| Crystal | Symmetry | Functional | States at the Fermi level [per eV per atom] |
|---|---|---|---|
| SrCaAl4 | F-43m | r2SCAN meta-GGA | 0.44 |
| cubic CuMgYZn | No. 216 | r2SCAN meta-GGA | 0.44 |
| Ba2BiSnS5 | Cmc21 | r2SCAN+rVV10 | 0.17 |
| Hf2IrGa | P21/m | r2SCAN meta-GGA | 0.37 |
| hexagonal Ce2Zn17 | No. 194 | r2SCAN meta-GGA | 0.34 |
| orthorhombic AuSb2Zr | No. 38 | r2SCAN meta-GGA | 0.59 |
| tetragonal Ga3La2Pt4Sc | No. 115 | r2SCAN meta-GGA | 0.61 |
| cubic HIn2Pd6 | No. 225 | r2SCAN meta-GGA | 0.41 |
| orthorhombic Cl2KPuTe | No. 63 | r2SCAN+rVV10 | 0.074 |
| hexagonal Ga3RhRu2Zr3 | No. 189 | r2SCAN meta-GGA | 0.67 |
| tetragonal ordered Hf0.5Zr0.5Pt3 | No. 123 | r2SCAN meta-GGA | 0.062 |
| orthorhombic LiTe3Y2 | No. 71 | r2SCAN+rVV10 | 0.34 |